| formula | space group | case | functional | remark | result |
|---|---|---|---|---|---|
| F3Ir2O2 | - | film with its surfaces parallel to the (001) planes, film thickness ~11 Å, plane indexed on the ordered lattice, Cl replacing the outermost F atoms | DFT (LDA) | doubtful: the cells may be in different spin or electronic states, so their differences needn't come from the stated change | density of states N(E) averaged over approximately E_F ± 0.2 eV 0.556 states/eV per atom |
| N5Nb3Ti2 | C2/m | - | mBEEF | - | density of states N(E) averaged over approximately E_F ± 0.2 eV 0.420 states/eV per atom |
| (11-20) CuLa2Si2Zn surface | P-6m2 | thickness t = 8.3 Å | AM05 | - | density of states N(E) averaged over approximately E_F ± 0.2 eV 0.757 states/eV per atom |
| TiGe | Cmcm | - | hybrid DFT (HSE06) | - | density of states N(E) averaged over approximately E_F ± 0.2 eV 0.363 states/eV per atom; mean Fermi velocity ⟨v_F⟩ 3.418 10⁵ m/s |
| (110) Au3Sb2Sn2 surface | C2/m | thickness t = 4.0 Å | DFT-PBEsol | doubtful | density of states N(E) averaged over approximately E_F ± 0.2 eV 0.492 states/eV per atom |
| ScPdGa | - | (001) film, about 8 Å thick, with In for the outermost Ga | DFT (LDA) | - | density of states N(E) averaged over approximately E_F ± 0.2 eV 0.900 states/eV per atom |
| (110) PdY3Zn2 surface | P4/mmm | thickness t = 9.9 Å | DFT (LDA) | - | density of states N(E) averaged over approximately E_F ± 0.2 eV 0.854 states/eV per atom |
| AsGa4N2P | Cm | - | hybrid DFT (HSE06) | - | density of states N(E) averaged over approximately E_F ± 0.2 eV 0.065 states/eV per atom |
| Ru4ScZr5 | P4/mmm | - | DFT-PBEsol | - | density of states N(E) averaged over approximately E_F ± 0.2 eV 0.829 states/eV per atom; G_H 63.22 GPa; Young's modulus (Voigt–Reuss–Hill average) 165.6 GPa; c11 280.3 GPa; c12 99.53 GPa; c13 90.41 GPa |
| (001) LaPdSn2 surface | Cmcm | thickness t = 9.3 Å | r2SCAN+SOC | - | density of states N(E) averaged over approximately E_F ± 0.2 eV 0.524 states/eV per atom |
| CoPdTiZr | - | film with its surfaces parallel to the (110) planes, film thickness ~8 Å, plane indexed on the ordered lattice, Ir replacing the outermost Co atoms | DFT (r2SCAN) | - | density of states N(E) averaged over approximately E_F ± 0.2 eV 0.786 states/eV per atom |
| (001) K3S4W surface | I-43m | thickness t = 11.4 Å | hybrid DFT (HSE06) | doubtful | density of states N(E) averaged over approximately E_F ± 0.2 eV 0.559 states/eV per atom |
| HfN | P63/mmc | (10-10) surface, 5.4 Å film | DFT (r2SCAN) | - | density of states N(E) averaged over approximately E_F ± 0.2 eV 0.413 states/eV per atom |
| CaMgZn2Al | I-4m2 | - | DFT (r2SCAN) | - | density of states N(E) averaged over approximately E_F ± 0.2 eV 0.478 states/eV per atom |
| Ag3Cu | R-3m | (11-20) surface, 12.7 Å film | DFT (r2SCAN) | - | density of states N(E) averaged over approximately E_F ± 0.2 eV 0.297 states/eV per atom |
| (110) AlFe3Si2 surface | P4/mmm | thickness t = 3.9 Å | HSE12s | - | density of states N(E) averaged over approximately E_F ± 0.2 eV 0.321 states/eV per atom; spin polarization near the Fermi level -14.84 %; largest atomic spin magnetic moment 3.131 μB |
| (110) CoCu3Ni surface | I4mm | thickness t = 3.5 Å | hybrid DFT (HSE06) | doubtful: the cells may be in different spin or electronic states, so their differences needn't come from the stated change | density of states N(E) averaged over approximately E_F ± 0.2 eV 0.251 states/eV per atom; spin polarization near the Fermi level -10.66 %; largest atomic spin magnetic moment 2.050 μB |
| (111) AuCu3-type Ir3U surface | - | thickness t = 11.6 Å | r2SCAN+SOC | - | density of states N(E) averaged over approximately E_F ± 0.2 eV 1.039 states/eV per atom |
| (110) As3In6P2Sb surface | P2/m | thickness t = 6.9 Å | DFT (LDA) | - | density of states N(E) averaged over approximately E_F ± 0.2 eV 0.345 states/eV per atom |
| (110) Au3Pt surface | P4/mmm | thickness t = 8.1 Å | DFT (r2SCAN) | - | density of states N(E) averaged over approximately E_F ± 0.2 eV 0.390 states/eV per atom |
| AgF | P63/mmc | (10-10) surface, 10.6 Å film | DFT-PBEsol | - | density of states N(E) averaged over approximately E_F ± 0.2 eV 0.160 states/eV per atom |
| (100) Cu2Pd5Sb surface | I4/mmm | thickness t = 6.1 Å | hybrid DFT (HSE06) | - | density of states N(E) averaged over approximately E_F ± 0.2 eV 0.237 states/eV per atom |
| CoPtSe4 | C2/m | - | rev-vdW-DF2 | - | density of states N(E) averaged over approximately E_F ± 0.2 eV 0.348 states/eV per atom |
| Pt7Ag5 | P2/m | (100) surface, 17.8 Å film | hybrid DFT (HSE06) | - | density of states N(E) averaged over approximately E_F ± 0.2 eV 0.527 states/eV per atom |